Experimentally, BaTiO3 (P4mm) has a band gap of 3.05 eV (ceramic, 298 K). With HISS, we obtain for monoclinic BaTiO3 (P21/m) a calculated electronic band gap of 6.01 eV.

In experiments on bulk ZnTe (F-43m), the band gap is 2.26 eV (298 K). With optB86b-vdW, we obtain for the (110) facet of ZnTe (4.3 Å thin film) a calculated electronic band gap of 2.29 eV.

Calculations on the (10-10) facet of hexagonal Zr6GeSb2 (P-62m) (13.0 Å thin film) with hybrid DFT (HSE06) yield a calculated electronic band gap of 0.00 eV.

With hybrid DFT (HSE06), we obtain for orthorhombic ScTa2Ru (Immm) a calculated electronic band gap of 0.00 eV.

Calculations on monoclinic In5GaSe3S3 (Cm) with rev-vdW-DF2 yield a calculated electronic band gap of 0.59 eV.

Calculations on monoclinic SiGe2N4 (P21/m) with HSE06@PBE yield a calculated electronic band gap of 4.44 eV.

With hybrid DFT (HSE06), we obtain for the (10-10) surface of ZrAgAl (P-62m) (11.7 Å film) a calculated electronic band gap of 0.00 eV.

Calculations on SrSbAsO6 (P312) with hybrid DFT (HSE06) yield a calculated electronic band gap of 5.15 eV.

With HISS, we obtain for the (110) surface of Co4PdAl5 (P4/mmm) (7.9 Å film) a calculated electronic band gap of 0.00 eV.

Calculations on the (100) surface of InGaSSe (P2/m) (14.2 Å film) with hybrid DFT (HSE06) yield a calculated electronic band gap of 0.00 eV.

With DFT (r2SCAN), we obtain for the (101) facet of tetragonal La3Cu4P4O2 (I4/mmm) (3.9 Å thin film) a calculated electronic band gap of 0.00 eV.

Calculations on monoclinic Ga4N3As (Cm) with hybrid DFT (HSE06) yield a calculated electronic band gap of 0.00 eV.

With hybrid DFT (HSE06), we obtain for the (001) facet of tetragonal CsTl2NbTe4 (I-42m) (13.5 Å thin film) a calculated electronic band gap of 2.38 eV.

With hybrid DFT (HSE06), we obtain for the (10-10) facet of rhombohedral Zr6RuIn (R-3) (7.0 Å thin film) a calculated electronic band gap of 0.00 eV.

With hybrid DFT (HSE06), we obtain for hexagonal Co2Ni2InSb (P-6m2) (remark: not the ground state) a calculated electronic band gap of 0.00 eV.

With DFT-LDA, we obtain for cubic ZrTi3Ni4Ge4 (P-43m) a calculated electronic band gap of 0.72 eV.